DFT results

K interstitial in a-Y2O3, charge +1, Fermi level at the gap centre, ⟨lowest-energy site⟩ averaged over the simulation cells by HSE06 on r2SCAN geometries (remark: not checked against measurements; a learned potential made the glass; the glass settled further in some cells) => solution energy referenced to the isolated K atom -1.59 eV